Calculated properties

Compound; Symmetry; Case; Functional; Surface energy γ [J/m²]
USbS; P4/nmm; (100) surface, 8.0 Å film; SevenNet-l3i5 (machine-learned potential); 0.6
C5 Ta3 Ti1 V1(110); I4mm; 6.6 Å film; DFT (r2SCAN); 1.6